Calculated properties

Calculations on AlRuNiZr (space group No. 216) with r²SCAN yield a plasma frequency ω_p of 4.07 eV, an rms band velocity at the Fermi level of 4.07 ×10⁵ m/s, a bulk resistivity × electron mean free path of 13.0 ×10⁻¹⁶ Ω m² and a degree of transport spin polarisation of 41 %.
With r²SCAN, we obtain for In₅NiMg₈ (space group No. 82) a plasma frequency ω_p of 3.97 eV, an rms band velocity at the Fermi level of 6.61 ×10⁵ m/s, a bulk resistivity × electron mean free path of 22.3 ×10⁻¹⁶ Ω m², a smallest principal plasma frequency of 3.62 eV, a ħω_p (max) of 4.14 eV and a resistivity–mean free path product along the best axis of 21.6 ×10⁻¹⁶ Ω m².
With r²SCAN, we obtain for Ni₃Ca₅ (space group No. 140) a plasma frequency ω_p of 1.97 eV, an rms band velocity at the Fermi level of 2.44 ×10⁵ m/s, a bulk resistivity × electron mean free path of 35.3 ×10⁻¹⁶ Ω m², a smallest principal plasma frequency of 1.84 eV, a ħω_p (max) of 2.19 eV and a resistivity–mean free path product along the best axis of 28.7 ×10⁻¹⁶ Ω m².
Calculations on Y3ZrAl8 (space group P3m1) with r²SCAN yield a plasma frequency ω_p of 3.07 eV, an rms band velocity at the Fermi level of 3.76 ×10⁵ m/s, a bulk resistivity × electron mean free path of 21.3 ×10⁻¹⁶ Ω m², a smallest principal plasma frequency of 2.60 eV, a ħω_p (max) of 3.28 eV and a resistivity–mean free path product along the best axis of 18.1 ×10⁻¹⁶ Ω m².
With r²SCAN, we obtain for SrNi2Sn (space group P63/mmc) a plasma frequency ω_p of 4.91 eV, an rms band velocity at the Fermi level of 5.91 ×10⁵ m/s, a bulk resistivity × electron mean free path of 12.6 ×10⁻¹⁶ Ω m², a smallest principal plasma frequency of 1.89 eV, a ħω_p (max) of 5.87 eV and a resistivity–mean free path product along the best axis of 8.95 ×10⁻¹⁶ Ω m².
Calculations on Ca3IrN3 (space group P63/m) with r²SCAN yield a plasma frequency ω_p of 1.58 eV, an rms band velocity at the Fermi level of 1.85 ×10⁵ m/s, a bulk resistivity × electron mean free path of 37.3 ×10⁻¹⁶ Ω m², a smallest principal plasma frequency of 1.13 eV, a ħω_p (max) of 2.24 eV and a resistivity–mean free path product along the best axis of 18.9 ×10⁻¹⁶ Ω m².
Calculations on Zn₅RhY₆ (space group No. 65) with r²SCAN yield a plasma frequency ω_p of 3.29 eV, an rms band velocity at the Fermi level of 3.77 ×10⁵ m/s, a bulk resistivity × electron mean free path of 18.0 ×10⁻¹⁶ Ω m², a smallest principal plasma frequency of 2.92 eV, a ħω_p (max) of 3.85 eV and a resistivity–mean free path product along the best axis of 13.7 ×10⁻¹⁶ Ω m².
Calculations on MnPdPt2 (space group P4/mmm) with r²SCAN yield a plasma frequency ω_p of 6.27 eV, an rms band velocity at the Fermi level of 5.33 ×10⁵ m/s, a bulk resistivity × electron mean free path of 7.75 ×10⁻¹⁶ Ω m², a smallest principal plasma frequency of 5.84 eV, a ħω_p (max) of 6.47 eV and a resistivity–mean free path product along the best axis of 7.41 ×10⁻¹⁶ Ω m².
Calculations on Fe₄V₂GeSi (space group No. 123) with r²SCAN yield a plasma frequency ω_p of 3.61 eV, an rms band velocity at the Fermi level of 4.07 ×10⁵ m/s, a bulk resistivity × electron mean free path of 16.3 ×10⁻¹⁶ Ω m², a smallest principal plasma frequency of 3.26 eV, a ħω_p (max) of 4.22 eV and a resistivity–mean free path product along the best axis of 12.4 ×10⁻¹⁶ Ω m².
With r²SCAN, we obtain for MgRh3O6 (space group P2/m) a plasma frequency ω_p of 2.36 eV, an rms band velocity at the Fermi level of 2.49 ×10⁵ m/s, a bulk resistivity × electron mean free path of 27.9 ×10⁻¹⁶ Ω m², a smallest principal plasma frequency of 1.34 eV, a ħω_p (max) of 3.47 eV and a resistivity–mean free path product along the best axis of 18.5 ×10⁻¹⁶ Ω m².
With r²SCAN, we obtain for MnNiCu2 (space group I-4m2) a plasma frequency ω_p of 6.34 eV, an rms band velocity at the Fermi level of 7.09 ×10⁵ m/s, a bulk resistivity × electron mean free path of 9.47 ×10⁻¹⁶ Ω m², a smallest principal plasma frequency of 5.99 eV, a ħω_p (max) of 6.99 eV and a resistivity–mean free path product along the best axis of 7.23 ×10⁻¹⁶ Ω m².
With r²SCAN, we obtain for AlCo₃Si₅ (space group No. 15) a plasma frequency ω_p of 4.97 eV, an rms band velocity at the Fermi level of 5.39 ×10⁵ m/s, a bulk resistivity × electron mean free path of 11.7 ×10⁻¹⁶ Ω m², a smallest principal plasma frequency of 4.71 eV, a ħω_p (max) of 5.44 eV and a resistivity–mean free path product along the best axis of 10.0 ×10⁻¹⁶ Ω m².
With r²SCAN, we obtain for PtFe₂Ti (space group No. 123) a plasma frequency ω_p of 4.15 eV, an rms band velocity at the Fermi level of 3.71 ×10⁵ m/s, a bulk resistivity × electron mean free path of 12.7 ×10⁻¹⁶ Ω m², a smallest principal plasma frequency of 4.07 eV, a ħω_p (max) of 4.30 eV and a resistivity–mean free path product along the best axis of 12.0 ×10⁻¹⁶ Ω m².
Calculations on CsRbAgCl4 (space group Cmcm) with r2SCAN+rVV10 yield a plasma frequency ω_p of 1.78 eV, an rms band velocity at the Fermi level of 3.10 ×10⁵ m/s, a bulk resistivity × electron mean free path of 56.6 ×10⁻¹⁶ Ω m², a smallest principal plasma frequency of 0.30 eV, a ħω_p (max) of 2.20 eV and a resistivity–mean free path product along the best axis of 36.7 ×10⁻¹⁶ Ω m².
With r²SCAN, we obtain for AgEu₂Si₃ (space group No. 70) a plasma frequency ω_p of 1.22 eV, an rms band velocity at the Fermi level of 1.67 ×10⁵ m/s, a bulk resistivity × electron mean free path of 62.3 ×10⁻¹⁶ Ω m², a smallest principal plasma frequency of 0.92 eV, a ħω_p (max) of 1.40 eV and a resistivity–mean free path product along the best axis of 49.5 ×10⁻¹⁶ Ω m².
With r²SCAN, we obtain for Pt₂Ir₃Co₂ (space group No. 65) a plasma frequency ω_p of 5.77 eV, an rms band velocity at the Fermi level of 4.41 ×10⁵ m/s, a bulk resistivity × electron mean free path of 7.15 ×10⁻¹⁶ Ω m², a smallest principal plasma frequency of 3.05 eV, a ħω_p (max) of 6.96 eV and a resistivity–mean free path product along the best axis of 5.13 ×10⁻¹⁶ Ω m².